Formula & Symmetry & Case & Theory & Result \\
\hline
TiSSe & - & freestanding sheet, ΔL/L0 = +3% along the in-plane direction orthogonal to a shortest lattice vector, other dimensions clamped & RPBE & work function 5.34 eV \\
trigonal WVS2Se2 & P3m1 & - & DFT-PBEsol & calculated energy band gap 0.00 eV \\
monoclinic InAuS3 & C2/c & biaxial ε∥ = -1.2%, (100) plane & HSE06@PBE & calculated energy band gap 1.31 eV \\
MgIn2HfO6 & P-6m2 & - & SevenNet-l3i5 (machine-learned potential) & enthalpy of formation -2.18 eV/atom \\